DFT results

Within CCSD(T)//PBE0-D3(BJ), the gas-phase reaction HfCp2Cl2 → HfCpCl2 + Cp (remark: not checked against measurements) is found to have a bond dissociation energy at 298 K (as an enthalpy) of 390.3 kJ mol⁻¹.